Calculated properties

SCAN+rVV10 run on L12 trinickel silicide finished: density of states within about 0.4 eV of the Fermi level = 0.583 states/eV per atom